{"compound": "*H₂O → *OH + *H on Rh(111) predosed with oxygen to 11.9 atoms nm⁻²", "system": "supercell area of 1.01 nm²", "method": "rev-vdW-DF2", "remark": "this method missed its lab check on clean surfaces' barriers", "activation barrier from the adsorbed reactant [eV]": 1.52, "reverse activation barrier from the separately adsorbed products [eV]": 0.18, "energy of the transition state relative to the gas-phase reactant [eV]": 0.87, "energy of the transition state less that on the clean surface, both relative to the gas [eV]": 0.45}
{"compound": "the gas-phase reaction Al(CH3CH(CH3)O)(CH3)2 + SiCl(OSiH3)3 → Al(CH3)2Cl + Si(OSiH3)3(OCH(CH3)2)", "system": "second reactant: a molecular model of a chloride; surface modeled: silica", "method": "transition-state theory with Eckart tunneling on ωB97M-V//ωB97X-D3(BJ)", "remark": "not checked against measurements; overstated, as the saddle lies below the reactants", "log10 of the rate constant in cm³ molecule⁻¹ s⁻¹ (100 °C, high-pressure limit)": -15.0, "log10 of the rate constant in cm³ molecule⁻¹ s⁻¹ (200 °C, high-pressure limit)": -15.7, "log10 of the rate constant in cm³ molecule⁻¹ s⁻¹ (300 °C, high-pressure limit)": -16.1, "log10 of the rate constant in cm³ molecule⁻¹ s⁻¹ (400 °C, high-pressure limit)": -16.3}
{"compound": "the gas-phase reaction AuMe3(thf) → AuMe3 + THF", "system": "thf: tetrahydrofuran", "method": "a collision-limit estimate on ωB97M(2)//PBE0-D3(BJ)", "remark": "not checked against measurements", "log10 of an upper bound on the high-pressure rate constant in s⁻¹ (200 °C)": 9.1, "log10 of an upper bound on the high-pressure rate constant in s⁻¹ (300 °C)": 10.7, "log10 of an upper bound on the high-pressure rate constant in s⁻¹ (400 °C)": 11.9}
{"compound": "Si(100)-(2×1) slab fully H-capped at the dimers, one H per dimer atom", "system": "etch step F2(g) → F (on a further Si) + F (on a further Si), with the surface's Si-Si parted (the first reaction of F2 near the Si-Si dimer bond of (*O)2(*SiH)SiH; O inserted in two of its back bonds), 1.18 nm² supercell", "method": "ωB97M-V//r2SCAN+rVV10", "remark": "not checked against measurements", "reaction energy (from the separated reactants to the product) [eV]": -7.12}
{"compound": "process e⁻ + Pd(PF₃)₂ → Pd(PF₃)⁻ + PF₃ (DEA, gas phase)", "method": "ωB97M-V//ωB97X-D3(BJ)", "remark": "not checked against measurements", "thermochemical threshold energy at 0 K [eV]": 0.65}
{"compound": "oxidative reaction of CH3C(O)OOH with the Ge–Ge linkage of Ge(GeH₃)₃–GeH₃ (a molecular model of germanium) in aqueous medium", "system": "3 additional explicit water molecules, 1 M etchant, single-step oxidation", "method": "LC-ωPBE-D3(BJ)/SMD//B3LYP-D4", "remark": "this method missed its lab check", "Gibbs energy of the reactant complex relative to the separated reactants (25 °C) [kJ/mol]": 21.9, "Gibbs energy of the transition state relative to the separated reactants (2 Ge-O bonds form, Ge-Ge breaks and O-O breaks, 25 °C) [kJ/mol]": 176.0, "Gibbs energy of the product complex relative to the separated reactants (25 °C) [kJ/mol]": -320.2}
{"compound": "a-Al₂O₃ on a-InGaZnO₄", "system": "Al atom (bonded to 4 O at 1.75 to 1.80 Å; 3.2 Å from the defect's centre; 0.4 Å into the amorphous Al2O3 from the interface) at interstitial H (charge +1; 2.2 Å into the amorphous InGaZnO4 from the interface) in a stack", "method": "HSE06 ΔSCF", "remark": "atoms' shifts narrowly missed their lab check; one small model of the interface; includes a wider rearrangement of the stack; the frozen core made Al's shifts 12% off in test molecules", "core-level Al 2p binding-energy shift (relative to the mean line inside the amorphous Al2O3 without the defect) [eV]": 0.37}
{"compound": "surface decomposition of Al(CH₃)ClF* to Al(CH₃)Cl* + F* on the Al termination of Al₃Ta(110)", "method": "harmonic transition-state theory on r2SCAN+rVV10//rev-vdW-DF2", "remark": "the same calculation in rev-vdW-DF2 missed its lab check on barriers", "log10 of the forward rate constant in s⁻¹ (200 °C)": 5.1, "log10 of the forward rate constant in s⁻¹ (300 °C)": 6.6, "log10 of the forward rate constant in s⁻¹ (400 °C)": 7.7, "log10 of the backward rate constant in s⁻¹ (300 °C, per site at unit coverages)": 13.1, "log10 of the reaction probability per collision from the gas (300 °C)": 0.0}
{"compound": "hydroxylated α-cristobalite SiO₂(101) (single silanols, 4.9 OH/nm²)", "system": "C atom (in C8H18MoN2; bonded to N and 3 C; one of 2 alike) of the adsorbed product of the step O-Mo(NtBu)2(NMe2)* + H → O-Mo(NtBu)2* + HNMe2 (earlier: Mo(NtBu)2(NMe2)2 binds at O-H and loses NMe2 as HNMe2), surface concentration Γ = 0.61 nm⁻²", "method": "HSE06 ΔSCF on r2SCAN+rVV10 geometries", "remark": "its lab check passed, but had no case like this; the product may have lower forms", "core-level C 1s binding energy (from the vacuum level of the adsorbate-free surface, calibrated to one measured line) [eV]": 291.22}
{"compound": "5-layer stack of MoS2 in AbA BcB CbC AcA CaC stacking", "system": "stacking sequence read from the bottom up, capital letters denote anions", "method": "optB86b-vdW", "remark": "not checked against measurements", "calculated band gap [eV]": 0.97}
{"compound": "reaction NiCl2* + SiI3* → NiCl* + SiClI3* on Ni-terminated δ-Ni2Si(100) (axes b < a < c)", "method": "r2SCAN+rVV10//rev-vdW-DF2", "remark": "the same calculation in rev-vdW-DF2 missed its lab check; the path may rise further; only an estimate, as no saddle converged; further bonds break past the saddle; the top lies below the separated reactants or products", "activation barrier from the separately adsorbed reactants [eV]": 1.10}
{"compound": "formation of Ta(HI)(NH)I* from Ta(NH₂)I₂* on the N-terminated (10-11) facet of ε-phase TaN", "method": "rev-vdW-DF2", "remark": "this method puts whole depositions too far uphill", "reaction energy (each species adsorbed separately) [eV]": 1.25}
{"compound": "interstitial hydrogen at the Σ3 (111)[1-10] symmetric tilt GB in RhAl (CsCl structure type)", "system": "A = 0.61 nm² per solute", "method": "RPBE", "remark": "not checked against measurements", "segregation energy from an interstitial site in bulk RhAl (negative if bound) (most stable site) [eV]": -0.85}
{"compound": "4H-SiC", "space_group": "P63mc", "system": "As on Si's site next to a vacancy of C, in its lowest form at each charge", "method": "hybrid DFT (HSE06)", "remark": "not checked against measurements", "change in formation energy at a hydrostatic volume change of -1.5% (charge +1, Fermi level at the valence band top) [meV]": 19, "change in formation energy at a hydrostatic volume change of +1.5% (charge +1, Fermi level at the valence band top) [meV]": -30, "change in formation energy at -2% biaxial strain in the (001) plane (charge +1, Fermi level at the valence band top) [meV]": -331, "change in formation energy at +2% biaxial strain in the (001) plane (charge +1, Fermi level at the valence band top) [meV]": 324, "change in formation energy at -1% strain under uniaxial stress along [100] in the most favourable orientation (charge +1, Fermi level at the valence band top) [meV]": -7, "change in formation energy at +1% strain under uniaxial stress along [100] in the most favourable orientation (charge +1, Fermi level at the valence band top) [meV]": 89}
{"compound": "interstitial N₂ in a-InGaZnO with In:Ga:Zn = 2:2:1", "system": "mean over positions adjacent to cavities, electron chemical potential at the CBM, measured from N₂ gas", "method": "hybrid DFT (HSE06)", "remark": "a learned potential made the glass; not checked against measurements; without dispersion", "formation energy (charge 0) [eV]": 1.21}
{"compound": "protonation of adsorbed acac by N₂H₄* to form Hacac* and NH₂NH* on Ir(211)", "system": "Hacac: acetylacetone (enol), acac: acetylacetonate", "method": "rev-vdW-DF2", "N-H distance in the transition state (breaking bond) [Å]": 1.40, "O-H distance in the transition state (forming bond) [Å]": 1.13, "magnitude of the transition state's imaginary frequency (rigid slab) [cm-1]": 424, "net Bader charge on the adsorbate in the transition state [e]": -0.07, "zero-point correction to the forward barrier [eV]": -0.12}